Calculated properties

[LDA (VWN)] MgCdCr4Se8 (F-43m): largest on-site spin moment = 2.829 μ_B
[DFT (r2SCAN)] Ni2Cu3 (R-3m) (remark: doubtful): largest on-site spin moment = 0.368 μ_B
[DFT (PBE)] FeIn2O4 (Fd-3m): largest on-site spin moment = 3.691 μ_B
[DFT (PBEsol)] HfZrTi2O8 (P2), V(Ti)^0 defect (site 2 of 2), 24-atom cell: largest on-site spin moment = 0.373 μ_B
[hybrid DFT (HSE06)] TiCrSe2 (P-3m1): largest on-site spin moment = 3.842 μ_B
[DFT (PBE)] Na5CoSO2 (P4/mmm): largest on-site spin moment = 1.756 μ_B
[PBEsol+U] Cd2MnS3 (P3m1) (remark: not the ground state): largest on-site spin moment = 4.550 μ_B
[r2SCAN+rVV10] MnNiCl2Br2 (C2/m): largest on-site spin moment = 4.445 μ_B
[DFT (PBEsol)] Fe2Se3O9 (P63/m) (remark: not the ground state): largest on-site spin moment = 3.954 μ_B
[hybrid DFT (HSE06)] Ta2NbVTeSe7, atomically thin sheet: largest on-site spin moment = 1.967 μ_B
[DFT (PBE)] LaBi2FeO6 (R3): largest on-site spin moment = 4.122 μ_B
[DFT (PBEsol)] Al2TaVO8 (Cm), neutral O vacancy (site 5 of 8), 36-atom cell (remark: doubtful): largest on-site spin moment = 0.630 μ_B
[DFT (PBE)] CuInF4 (Cmmm): largest on-site spin moment = 0.158 μ_B
[vdW-DF-cx] TiIrBr6 (C2/c): largest on-site spin moment = 0.900 μ_B
[PBEsol+U] MgCoF4 (Cmmm), (010) surface, 13.2 Å film: largest on-site spin moment = 2.730 μ_B
[vdW-DF2] Ni3Cl5Br (Cm), atomically thin sheet, 1 layer: largest on-site spin moment = 1.444 μ_B